First-principles data

Crystal	Symmetry	Case	Method	Remark	Result	observed
tetragonal Y2SiS	I41/amd	-	LDA	-	electronic density of states near the Fermi level (within about 0.4 eV) 0.291 states/eV per atom	-
monoclinic Zr5C4N	C2/m	neutral C monovacancy (site 2 of 2), cell size N_atoms = 30	LDA	-	electronic density of states near the Fermi level (within about 0.4 eV) 0.233 states/eV per atom	-
Hg2SSe	I-42d	-	PET-OMAD-S (machine-learned potential)	-	G_VRH 14.05 GPa; Hill-averaged Young's modulus 38.77 GPa; C11 63.21 GPa; C12 48.93 GPa; C13 49.07 GPa; C33 63.49 GPa	-
Mg2CdZn3S6	Cm	Cl substituting for S (next to 2 Cd and 2 Zn), 1 in 12	r2SCAN	-	length of lattice vector a 20.89 Å; b 3.863 Å; c lattice constant 6.465 Å; doped-site bond distance d_avg, averaged over the 4 nearest neighbours 2.580 Å; volume change per atom 1.056 %	-
zinc-blende AlAs	F-43m	(1 1 0) slab, 8.0 Å thin film	PBEsol+SOC	-	calculated bandgap energy 1.1 eV	bulk AlAs (F-43m): band gap = 2.16 eV (approximate)
Sc5PtAu4	P4/mmm	-	MACE-MPA-0 (machine-learned potential)	-	mean atomic volume 19 A^3/atom	-
orthorhombic Sc2HfNiCu2Al3	Amm2	-	PBEsol	-	Debye temperature derived from elastic moduli 404.8 K	-
tetragonal K3In2Br5	I4/mmm	(1 1 0) slab, 9.8 Å thin film	HSE06	-	mean distance to the closest neighbouring atom 3.282 Å; height difference between the highest and lowest nuclei in the film 6.605 Å; minimum nearest-neighbour distance 3.253 Å	-
rhombohedral K2BaMo2O8	R-3m	neutral O monovacancy (2-fold site), cell size N_atoms = 26	r2SCAN	-	mean outward relaxation of the nearest neighbours around the defect 0.230 Å; largest displacement of a host atom 0.230 Å	-
orthorhombic Hf2ZrFe6Al3	Immm	-	r2SCAN	doubtful	formation energy per atom -0.1 eV atom⁻¹	-
gittinsite (CaZrSi2O7)	-	substitutional Ga on the Si site, site fraction 1/6	HSE06	-	ΔE_sub 5.9 eV	-
tetragonal BaZn3Ga4	P4/mmm	substitutional Cd on the Ga site, site fraction 1/16	LDA	-	electronic density of states near the Fermi level (within about 0.4 eV) 0.398 states/eV per atom	-
tetragonal Ti2CoAl2	I4mm	neutral Al monovacancy (4-fold site), cell size N_atoms = 25	r2SCAN	-	mean outward relaxation of the nearest neighbours around the defect 0.004 Å; largest displacement of a host atom 0.069 Å	-
cubic MgTiCu4	F-43m	neutral Cu monovacancy, cell size N_atoms = 24	LDA	-	electronic density of states near the Fermi level (within about 0.4 eV) 0.704 states/eV per atom	-
ZrFe12	Immm	neutral N interstitial, 26-atom cell	HSE06	-	total spin magnetic moment of the cell 64.56 μB; maximum local spin moment 3.124 μB	-
tetragonal Pt5Au	P4/mmm	(1 1 0) slab, 9.9 Å thin film	PBEsol	-	specific surface energy 2.1 J/m2	-
B19 TiAu	Pmma	(1 0 0) slab, 9.2 Å thin film	PBEsol	-	specific surface energy 1.8 J/m2	-
tetragonal Zr6PdIn	I4/mmm	-	r2SCAN	-	formation energy per atom -0.3 eV atom⁻¹	-
tetragonal ordered Sc0.5Al0.5N	P4mm	substitutional Zr on the Sc site (site 1 of 3), site fraction 1/12	SCAN+rVV10	doubtful: it includes the strain energy of another functional's geometry	ΔE_sub 0.8 eV	-
trigonal Ru2CoNi3Al6	P3m1	neutral antisite Al on the Ru sublattice (next to 8 Al, 3 Ni and 3 Ru), cell size N_atoms = 48	OFR2	-	electronic density of states near the Fermi level (within about 0.4 eV) 0.441 states/eV per atom	-
tetragonal LaYBC2	I4mm	neutral antisite La on the Y sublattice, cell size N_atoms = 25	PBEsol	-	electronic density of states near the Fermi level (within about 0.4 eV) 0.282 states/eV per atom	-
cubic HgSnBi2	Fm-3m	-	optPBE-vdW	-	electronic density of states near the Fermi level (within about 0.4 eV) 0.637 states/eV per atom	-
triclinic In6PAsSb4	P1	substitutional Sn on the Sb site (site 3 of 4), site fraction 1/8	r²SCAN+D3(BJ)	doubtful: it includes the strain energy of another functional's geometry	ΔE_sub 0.8 eV	-
orthorhombic BiSb2Au3F18	Immm	-	r2SCAN	doubtful: it includes the strain energy of another functional's geometry	ΔE_mix vs. Fm-3m SbAuF6 and Fm-3m BiAuF6 -26.66 meV per atom	-